Formula  Symmetry  experiment  Method  Remark  Result
TiAl deposited on AlGaSb2(001)  -  -  r2SCAN with HSE06 band edges  this method failed a lab check: a barrier's change between two contacts on one III–V crystal; this method failed a lab check: a barrier's change between two nitrides or other such compounds on Si or Ge  electron barrier 0.456 eV; hole barrier 0.392 eV
P42/nmc Nb4O5(100) on P63/mmc Mg(0001), fit 3  -  -  r2SCAN+rVV10  -  work of separation 2.25 J/m²; shortest distance across 1.93 Å; contact potential 0.240 eV
I-42d ZnSnAs2(110) on Pnma CaH2(100)  -  -  r2SCAN+rVV10 with HSE06 band edges  -  valence offset (film less substrate) 1.86 eV; conduction offset (film less substrate) -1.62 eV
junction between Si0.125Ge0.875 and Si0.9375Ge0.03125Sn0.03125 on a (001) Si0.75Ge0.25 substrate  -  -  HSE06 with spin–orbit coupling  -  electron barrier from the first layer into the second -0.396 eV; hole barrier from the first layer into the second 0.726 eV; calculated first layer's gap 0.654 eV; calculated second layer's gap 0.985 eV
Fm-3m Ni(111) on R-3c Al2O3(0001)  -  -  r2SCAN+rVV10  this method failed a lab check: work of separation  work of separation 1.21 J/m²
ZrN(100)/single-layer PdSe2 junction  -  -  r2SCAN+rVV10  the sheet didn't stay whole  unrelaxed work of separation 3.11 J/m²; spacing 2.70 Å; work function of the contact 2.17 eV; change of vacuum level on adding the sheet 2.74 eV
ErAs(100) [Fm-3m] on top of Cs2S3(110) [Cmc21]  -  -  r2SCAN+rVV10  -  shortest distance across 2.79 Å; interface dipole 1.37 eV
BaF2(111) [Fm-3m] on top of InP(111)A [F-43m], coincidence cell 3  -  -  r2SCAN+rVV10  -  work of separation 0.647 J/m²; shortest distance across 2.35 Å; interface dipole -0.954 eV
CoSi2(111) [Fm-3m] on top of Nb2O5(100) [C2/c]  -  -  r2SCAN+rVV10  this method failed a lab check: work of separation  work of separation 0.936 J/m²
Im-3m Na(110) on P6/mmm AlB2(0001)  -  -  r2SCAN+rVV10  -  work of separation 1.86 J/m²; shortest distance across 2.55 Å; contact potential -3.12 eV
Pnma MoO3(100) on Fm-3m SrF2(111)  -  -  r2SCAN+rVV10  -  work of separation 0.267 J/m²; shortest distance across 2.75 Å; interface dipole -0.0776 eV
ZrTe2(0001) [P-3m1] on top of CoSn(0001) [P6/mmm]  -  -  r2SCAN+rVV10  -  work of separation 0.998 J/m²; shortest distance across 2.52 Å; contact potential 0.255 eV
Nb2O5(100) [C2/c] grown on NaCl(110) [Fm-3m]  -  -  r2SCAN+rVV10 with HSE06 band edges  -  valence offset (film less substrate) -0.569 eV; conduction offset (film less substrate) -3.15 eV
Al2O3(100) [C2/m] grown on LaYO3(100) [Pnma]  -  -  r2SCAN+rVV10 with HSE06 band edges  -  valence offset (film less substrate) -0.523 eV; conduction offset (film less substrate) -0.240 eV
PbTe(110) [Fm-3m] on top of SrNb2O6(010) [P21/c]  -  -  r2SCAN+rVV10  -  work of separation 0.497 J/m²; shortest distance across 2.69 Å; interface dipole 0.519 eV
amorphous Sc2O3 on GaN  -  the interface of GaN with Sc2O3: conduction band offset 2 eV (Sc2O3's edge is the higher, pulsed laser deposited film, XPS)  r2SCAN with hybrid band edges  a learned potential made the glass; this method failed a lab check: barrier for electrons  electron barrier 1.55 eV
P2/c MgWO4(110) on Fd-3m C(110)  -  -  r2SCAN+rVV10  -  shortest distance across 1.48 Å
bilayer TaNi2TeSe  -  -  r2SCAN+rVV10  this method failed a lab check: work of separation  work of separation 0.363 J/m²
Ag(100) [Fm-3m] on a RbMnF3(100) [Pm-3m] substrate  -  -  r2SCAN+rVV10 with HSE06 band edges  this method failed a lab check: a barrier's change between two metals on one substrate  electron barrier 3.01 eV; hole barrier 2.47 eV
W5Si3(101) [I4/mcm] on a Te2O5(001) [P21] substrate  -  -  r2SCAN+rVV10 with HSE06 band edges  this method failed a lab check: a barrier's change between two metals on one substrate  electron barrier 0.834 eV; hole barrier 2.50 eV
I4/mmm Ba3In2O6(001) on Fm-3m SrS(100)  -  -  r2SCAN+rVV10 with HSE06 band edges  -  valence offset (film less substrate) -1.39 eV; conduction offset (film less substrate) -2.69 eV
Ca(110) [Fm-3m] on a Cu2SiSe3(010) [Cc] substrate  -  -  r2SCAN+rVV10 with HSE06 band edges  this method failed a lab check: a barrier's change between two metals on one substrate  electron barrier 0.135 eV; hole barrier 1.28 eV
AlSb(110) [F-43m] on top of CaTiO3(100) [Pnma]  -  -  r2SCAN+rVV10  -  work of separation 0.920 J/m²; shortest distance across 1.74 Å; interface dipole 0.430 eV
cubic Ti3MoN4  No. 221  -  r2SCAN  -  bulk modulus 312 GPa